Task: estimate the r²SCAN+rVV10 result for beta-cadmium orthotellurate.
Answer: density 6.96 g/cm³, energy above competing phases -52 meV/atom and cohesive energy 3.73 eV/atom

Q: What does DFT (r2SCAN) give for rhombohedral HfTiCl₂ in R3m?
A: The net magnetic moment is 0.00 μB per atom.

Task: estimate the r²SCAN, for the best-conducting or the mean polarisation result for hexagonal CaPtP in P6̄m2 (remark: above a zero of ε1 at 1.06 eV that is too damped to count).
Answer: energy of the lowest plasmon for the best-conducting or the mean polarisation 14.60 eV

Q: What does hybrid DFT (HSE06) give for monoclinic WO₂Br₂ (tungsten dioxydibromide) in Cc?
A: The computed least direct gap is 2.08 eV.

Q: What does DFT (r2SCAN) give for cubic ScTaRh₂ in Fm3̄m?
A: The volume is 16.2 Å³ per atom.

Q: What does DFT (r2SCAN) give for ScTcC2 in R-3m?
A: The formation energy is -0.25 eV per atom.

Q: What does DFT (r2SCAN) give for BiCd2VO6 in Cmc21?
A: The static dielectric constant is 15.4.

Q: What does r²SCAN+rVV10 give for Sr2AcCu3O6 in C2/m?
A: The ratio of the second-greatest to the greatest of the three principal plasma energies is 0.99.